Simulation summary

K3Na3Cd3SnPb2S12 in C2 by r2SCAN => onset of the high-absorption region (α ≥ 10/μm) 2.291 eV, R(589 nm) 22.02 %, index of refraction at 589 nm 2.755, k (589 nm) 0.174, index of refraction at 193 nm 2.020, k (193 nm) 1.431